## Sc2SbTe (No. 194), (10-10) surface, terminated by Te (out of Sc2Te) over 2 Sc (out of Sc2Te) and 2 Sb
r2SCAN+rVV10 results
shift of the outer Te atoms toward the vacuum, relative to the slab midplane: -0.11 Å

## orthorhombic Ba2SiO4 (Pnma), (001) surface, ending in Ba over 2 O
r2SCAN results
shift of the outer Ba atoms toward the vacuum, relative to the slab midplane: -0.12 Å

## Ba2Sr6Ca3 (No. 166), (10-11) surface, terminated by Sr over Ca, Ba, Sr, Sr, Sr, Ca and Sr
r2SCAN results
shift of the outer Sr atoms toward the vacuum, relative to the slab midplane: -0.14 Å

## ThAu (No. 63), (110) surface, terminated by Th over Au
r2SCAN results
shift of the outer Th atoms toward the vacuum, relative to the slab midplane: -0.30 Å

## pyrite-type ZnS2, (110) surface, terminated by S over Zn2S2
r2SCAN results
shift of the outer S atoms toward the vacuum, relative to the slab midplane: 0.11 Å

## Sc3Mg4Al (No. 71), (011) surface, terminated by a half-occupied layer of Sc over Mg, Mg, Sc and Al
r2SCAN results
shift of the outer Sc atoms toward the vacuum, relative to the slab midplane: -0.27 Å

## CuAlTeS (No. 9), (010) surface, terminated by Cu over TeS
r2SCAN results
shift of the outer Cu atoms toward the vacuum, relative to the slab midplane: -0.71 Å

## YScO3 (No. 62), (100) surface, terminated by 2 O over YO
r2SCAN results
shift of the outer O atoms toward the vacuum, relative to the slab midplane: -0.30 Å

## La2PS (P4/mmm), (110) surface, ending in La2PS over La2PS
r2SCAN+rVV10 results
shift of the outer La atoms toward the vacuum, relative to the slab midplane: -0.12 Å
shift of the outer S atoms toward the vacuum, relative to the slab midplane: -0.01 Å
shift of the outer P atoms toward the vacuum, relative to the slab midplane: 0.06 Å

## Sc2CrC3 (Pbam), (010) surface, ending in C over Sc
r2SCAN results
shift of the outer C atoms toward the vacuum, relative to the slab midplane: -0.22 Å

## LiSrBi (No. 62), (100) surface, terminated by a half-occupied layer of Sr over Li, Bi, Bi, Li, 2 Sr and Li
r2SCAN+rVV10 results
shift of the outer Sr atoms toward the vacuum, relative to the slab midplane: -0.31 Å

## Cr5S8 (No. 12), (20-1) surface, terminated by a half-occupied layer of Cr over 3 S
r2SCAN results
shift of the outer Cr atoms toward the vacuum, relative to the slab midplane: -0.38 Å

## Bi3AuO6 (No. 10), (10-1) surface, terminated by a half-occupied layer of Bi over 2 O
r2SCAN results
shift of the outer Bi atoms toward the vacuum, relative to the slab midplane: -0.03 Å

## ZnMn3O7 (No. 148), (0001) surface, terminated by Zn over 7 O
r2SCAN+U results
shift of the outer Zn atoms toward the vacuum, relative to the slab midplane: -0.46 Å

## Ba2Bi2O2S3 (C2/m), (010) surface, ending in S (out of Ba2Bi2O2S3) over Ba2Bi2O2S2 (out of Ba2Bi2O2S3) and Ba2Bi2O2S3
r2SCAN+rVV10 results
shift of the outer S atoms toward the vacuum, relative to the slab midplane: -0.47 Å

## LaSeCl (No. 62), (101) surface, terminated by Cl over La
r2SCAN+rVV10 results
shift of the outer Cl atoms toward the vacuum, relative to the slab midplane: 0.11 Å